Calculated properties

With r²SCAN, with independent particles, we obtain for SrNiGe₂ in Cmcm an extinction coefficient κ of the film at a wavelength of 193 nm of 1.97 and a thin-film refractive index (n) at λ = 193 nm of 1.46. With rev-vdW-DF2, we obtain for Ti₅Al₂CN₂ in R3̄m a D_calc of 4.38 g/cc, an E_compound − E_competing phases of 18 meV atom⁻¹ and a N(E_F) of 0.44 per eV per atom. Calculations on Ba₂GeSi₃O₁₀ in P2₁ with Boltzmann equation in r²SCAN yield a fraction of the phonon thermal conductivity carried by interband tunneling at 300 K (r2SCAN BTE) of 26.00 %, a mean relative phonon linewidth at 300 K (BTE, r2SCAN) of 3.90 % and an average lattice thermal conductivity at 300 K (r2SCAN) of 1.45 W m-1 K-1. With r²SCAN with the coupling to phonons, we obtain for TiZnGa₂ in P4/mmm a γ (r2SCAN, with SOC correction if any) of 2.94 mJ/(mol K²). With Boltzmann equation in r²SCAN, we obtain for SnSi3O8 in P3221 a fraction of the phonon thermal conductivity carried by interband tunneling at 300 K (r2SCAN BTE) of 26.00 %, a mean relative phonon linewidth at 300 K (r2SCAN) of 2.7 % and an average lattice thermal conductivity at 300 K (r2SCAN) of 1.89 W m-1 K-1. Calculations on Hg₄BeS₅ in I4̄ with HSE06 yield a calculated minimum direct energy gap of 1.21 eV. Calculations on Y5Ge2O12 in C2/m with r2SCAN yield a bulk modulus B_0 of 168 GPa. With r²SCAN+rVV10, we obtain for Ag₆(TeO₆)(O₂) in P1̄ a V/N of 14.7 Å^3/atom. Calculations on KCu₂TaS₄ in Ama2 with HSE06 yield a calculated E_g of 3.04 eV. Calculations on AgCuInGaTe4 in I-4 (temperature: 300, mass of: Ag, mass: 63.5) with Boltzmann equation in r²SCAN, with Ag's mass set to 63.5 yield a wave-like tunneling fraction of the lattice thermal conductivity at 300 K from the Boltzmann transport equation in r2SCAN with the mass of one element altered of 2.00 %, a 4-phonon to total scattering rate ratio τ_4ph⁻¹/τ_tot⁻¹ for heat-carrying modes with one element's mass rescaled (phonon BTE, r2SCAN, 300 K) of 20.0 %, a mean free path Λ_50 at which the normalized cumulative κ_lat reaches 0.5 (r²SCAN BTE, one element's mass modified, T = 300 K) of 135.7 nm, a BTE-calculated LTC along the a axis at 300 K using r2SCAN with one element assigned a different mass of 4.72 W m-1 K-1, a κ_l,b (300 K, BTE, r2SCAN, mass substitution on one element) of 4.72 W m-1 K-1 and a phonon thermal conductivity in the c direction at 300 K from the BTE with r2SCAN force constants and one element assigned a different mass of 4.43 W m-1 K-1. With r2SCAN, we obtain for CaMg₄Ga₂ in P4₂/mnm a r2SCAN Fermi-surface spread of the superconducting gap Δ_k, including any spin-orbit correction of 67 %, a r2SCAN London penetration depth λ_L in the clean limit, including any SOC correction of 70 nm, a coherence length ξ of the defect-free superconductor from r2SCAN, with any correction for spin-orbit interaction of 307 nm, a product λ⟨ω²⟩ of EPC constant and mean square phonon frequency in r2SCAN, with any SOC correction of 155 meV² and a logarithmic average phonon frequency ω_log in r2SCAN, including any spin-orbit correction of 11.8 meV. Calculations on Ca₂Cu₇ in R3̄m with r2SCAN yield a ratio of the second-largest to the largest principal plasma energy of 0.76, a solar absorptivity of a planar surface of 26 %, a T_vis (daylight, 200 nm thick film) of 0.00 %, a Q_LSP (−ε′/ε″) at 555 nm of 0.86, an optical reflectivity at a wavelength of 555 nm of 63 % and a 555 nm reflectivity contrast between light polarizations of 6 points. Calculations on Nb₅Co in Cmmm with r²SCAN+rVV10 yield a max. atomic moment of 1.52 μ_B, a J_s of 0.10 T, a magnitude of the spin polarization at the Fermi level of 15 % and an energy gain of the FM state over the most stable alternative spin configuration of 17 meV per magnetic atom. Calculations on V₃GaN in Cmcm with PBEsol yield a D_calc of 6.79 g/cc, an E_compound − E_competing phases of -2 meV atom⁻¹ and a N(E_F) of 0.81 per eV per atom. Calculations on Al2WO6 in P-31m with r2SCAN yield a BTE-calculated LTC along the a axis at 300 K using r2SCAN of 21.37 W m-1 K-1, a κ_lat,b (300 K, BTE, r2SCAN) of 21.37 W m-1 K-1, a r2SCAN BTE lattice thermal conductivity along c at 300 K of 25.79 W m-1 K-1, a phonon mean-free-path at a normalised accumulated thermal conductivity of 0.5 at 300 K (Peierls–Boltzmann equation, r²SCAN) of 66.6 nm, an average LTC at 300 K excluding isotope scattering, from r2SCAN Boltzmann transport calculations of 23.08 W m-1 K-1 and a four-phonon contribution to the total scattering rate of heat-carrying phonons at 300 K (BTE, r2SCAN) of 2.3 %. Calculations on CdSnAsP in I212121 with r2SCAN yield a BTE-calculated LTC along the a axis at 300 K using r2SCAN of 11.10 W m-1 K-1, a κ_lat,b (300 K, BTE, r2SCAN) of 11.62 W m-1 K-1, a r2SCAN BTE lattice thermal conductivity along c at 300 K of 11.20 W m-1 K-1, a phonon mean-free-path at a normalised accumulated thermal conductivity of 0.5 at 300 K (Peierls–Boltzmann equation, r²SCAN) of 354.3 nm, an average LTC at 300 K excluding isotope scattering, from r2SCAN Boltzmann transport calculations of 11.53 W m-1 K-1 and a four-phonon contribution to the total scattering rate of heat-carrying phonons at 300 K (BTE, r2SCAN) of 18.0 %. With HSE06, we obtain for LaB₃O₆ in C2/c an a-axis lattice thermal conductivity at 300 K (BTE, HSE06) of 6.26 W m-1 K-1, a lattice thermal conductivity κ_b at 300 K from HSE06 BTE calculations of 2.95 W m-1 K-1, a BTE-predicted c-direction phonon thermal conductivity κ_ph at 300 K in HSE06 of 2.83 W m-1 K-1, a phonon mean-free-path at a normalised accumulated thermal conductivity of 0.5 at 300 K (Peierls–Boltzmann equation, HSE06) of 7.9 nm, a Tr(κ_L)/3 of the isotope-pure crystal at 300 K from the phonon Boltzmann equation with HSE06 of 5.11 W m-1 K-1 and a fraction of the scattering of heat-carrying phonons arising from four-phonon (4ph) processes in an HSE06 Boltzmann transport calculation at 300 K of 13.1 %. Calculations on Sr₄RuPd in C2/c with r²SCAN, from the Fermi surface yield a ⟨ω_p⟩ of 2.13 eV. With HSE06+D3, we obtain for Mg₂SeS in R3m a calculated minimum direct energy gap of 3.90 eV, a calculated band gap with SOC of 3.76 eV, a D_calc of 2.82 g/cc and an E_compound − E_competing phases of 113 meV atom⁻¹. Calculations on Ba₂P₂Se₆ in P2₁/c with DD-RSH-CAM with spin-orbit coupling yield a calculated DD-RSH-CAM minimum direct gap minus fundamental gap of 0.05 eV. With r²SCAN+rVV10, we obtain for the (01-18) surface of TiW7 in R-3m a work function of 4.89 eV. With r²SCAN with the coupling to phonons, we obtain for Ti₃NbC in C2/m a γ (r2SCAN, with SOC correction if any) of 15.83 mJ/(mol K²). With r2SCAN, we obtain for scheelite-type ZrSiO₄ a BTE-calculated LTC along the a axis at 300 K using r2SCAN of 18.24 W m-1 K-1, a κ_lat,b (300 K, BTE, r2SCAN) of 18.24 W m-1 K-1, a r2SCAN BTE lattice thermal conductivity along c at 300 K of 12.13 W m-1 K-1, a phonon mean-free-path at a normalised accumulated thermal conductivity of 0.5 at 300 K (Peierls–Boltzmann equation, r²SCAN) of 53.3 nm, an average LTC at 300 K excluding isotope scattering, from r2SCAN Boltzmann transport calculations of 16.52 W m-1 K-1 and a four-phonon contribution to the total scattering rate of heat-carrying phonons at 300 K (BTE, r2SCAN) of 1.9 %. Experimentally, ZrSiO4 (zircon, I41/amd) has a thermal conductivity of 0.0401 W/(cm K) (single crystal, in the basal plane, 318.7 K, natural crystal with some impurity) and a thermal conductivity of 4.05 W/(m K) (single crystal, along c, 311 K, natural mineral, high vacuum apparatus). With r2SCAN, we obtain for Ag2FeSnTe4 in I-42m a total magnetic moment per atom of 0.00 μB per atom.